Task: estimate the DFT (r2SCAN) result for MgLaAgSi$_2$ in No. 119.
Answer: calculated band gap 0.00 eV

Q: What does hybrid DFT (HSE06) give for the (110) face of AlVO$_4$ in No. 63 (9.1 Å thick)?
A: The calculated band gap is 2.88 eV.

Task: estimate the hybrid DFT (HSE06) result for ScNi3PtAu in R3m.
Answer: calculated band gap 0.00 eV

Task: estimate the DFT (r2SCAN) result for the (110) face of ScPdAuZn in No. 216 (11.3 Å thick).
Answer: calculated band gap 0.00 eV

Q: What does hybrid DFT (HSE06) give for In$_2$MnHf$_2$S$_6$ in No. 12?
A: The calculated band gap is 1.31 eV.

Q: What does hybrid DFT (HSE06) give for Co$_2$TeO$_3$Cl$_2$ in No. 11?
A: The calculated band gap is 3.94 eV.

Task: estimate the r2SCAN+rVV10 result for SrFeRhAs$_2$ in No. 119.
Answer: calculated band gap 0.00 eV

Q: What does rVV10 give for ZrSi2-type HfGe$_2$?
A: The calculated band gap is 0.00 eV.
When it is measured, the band gap is 0 eV (a metal, no gap).